{"compound": "molybdenum (110) surface, bare before adsorption, with 10.7 × 10¹⁴ S atoms/cm² adsorbed", "system": "reaction S(g) → S(surface), surface area of 0.84 nm² per cell", "method": "RPBE//r2SCAN+rVV10", "remark": "r2SCAN+rVV10 missed its lab check", "mean ΔE_rxn from zero up to this coverage [eV]": -4.86}
{"compound": "a free-standing (110) film of 4 cation layers cut from tetragonal (P42/nmc) Hf0.5Zr0.5O2", "system": "indexed on a 3.6 × 3.6 × 5.2 Å cell, Hf and Zr in alternate planes, with 2 H2O taken up on each face per 26 Å² cell", "method": "HSE06 on r2SCAN+rVV10 geometries", "remark": "not checked against measurements; the bare film was held to its symmetry; sensitive to the arrangement of H", "ionisation energy change ΔIE from the bare film (bulk band-edge reference, two-face average) [eV]": -2.44}
{"compound": "beta-trisilicon tetranitride", "system": "(P_Si–P_Si) defect complex, charge +1, spin 1/2, about C1 symmetry, nucleus: N with 1 P at 1.69 Å and 2 Si at 1.72 to 1.76 Å, 1.69 Å from the atom with the most spin", "method": "DD-PBE0 on HSE06 geometries", "remark": "this charge is never the stable one", "¹⁴N isotropic hyperfine coupling constant [MHz]": 48.3, "¹⁴N anisotropic hyperfine constant b (A∥ = a + 2b) [MHz]": 4.38, "quadrupolar coupling constant CQ for nitrogen-14 [MHz]": -2.75, "spin density integrated over the atom's Voronoi cell [electrons]": 0.100}
{"compound": "zinc blende indium(III) phosphide", "space_group": "F-43m", "system": "point defect Au_In", "method": "DD-RSH-CAM", "remark": "may be too deep", "photoluminescence linewidth at 300 K for recombination of a valence-band hole with the defect in charge state -2 [eV]": 0.20}